DFT results

We ran hybrid DFT (HSE06) on Mg on Al's site next to interstitial H in wurtzite AlN [P63mc] (charge -1, spin 1/2, about Cs symmetry, nucleus: Al with 4 N at 1.87 to 1.92 Å and 1 H at 1.97 Å, 1.97 Å from the atom with the most spin, mean of 2 alike) (remark: this charge is never the stable one; the isotropic part lacks core polarization) and found that its ²⁷Al Fermi contact coupling A_iso is -13.6 MHz and its ²⁷Al dipolar hyperfine coupling b (A∥ = a_iso + 2b) is 1.40 MHz.

We ran r2SCAN on HSE06 geometries on interstitial Ir in alpha-Al2O3 [R-3c, #167] (charge +2, spin 1/2, about Ci symmetry, nucleus: Al with 6 O at 1.81 to 1.99 Å, 3.75 Å from the atom with the most spin, mean of 2 alike) (remark: the isotropic part lacks core polarization) and found that its ²⁷Al Fermi contact coupling A_iso is 9.95 MHz and its ²⁷Al dipolar hyperfine coupling b (A∥ = a_iso + 2b) is 1.33 MHz.

We ran DD-PBE0 on HSE06 geometries on an Al substitutional on Si adjacent to antisite N on the O sublattice in sinoite (Si2N2O) (charge 0, spin 1, about C1 symmetry, nucleus: Al with 4 N at 1.78 to 1.88 Å, part of the defect, 1.88 Å from the atom with the most spin) (remark: the isotropic part lacks core polarization) and found that its ²⁷Al Fermi contact coupling A_iso is -20.3 MHz and its ²⁷Al dipolar hyperfine coupling b (A∥ = a_iso + 2b) is 1.15 MHz.

When Al on Si's site next to interstitial Na in α-quartz SiO2 [P3221] (charge -1, spin 1/2, about C1 symmetry, nucleus: Al with 4 O at 1.71 to 1.78 Å, part of the defect, 3.24 Å from the atom with the most spin) is calculated with DD-PBE0 on HSE06 geometries (remark: this charge is never the stable one; the isotropic part lacks core polarization), the ²⁷Al Fermi contact coupling A_iso is 0.56 MHz and the ²⁷Al dipolar hyperfine coupling b (A∥ = a_iso + 2b) is -0.26 MHz.

When an Al substitutional on Si adjacent to a Hf substitutional on Si in β-Si3N4 (charge 0, spin 1/2, about Cs symmetry, nucleus: Al with 4 N at 1.79 to 1.86 Å, part of the defect, 1.86 Å from the atom with the most spin) is calculated with hybrid DFT (HSE06) (remark: the isotropic part lacks core polarization), the ²⁷Al Fermi contact coupling A_iso is -20.3 MHz and the ²⁷Al dipolar hyperfine coupling b (A∥ = a_iso + 2b) is 0.62 MHz.